crystal	space group	case	theory	vacancy-induced change in total magnetic moment [μB]
intermetallic Sc5HfRh6	No. 65	V(Hf)⁰	r²SCAN	0.00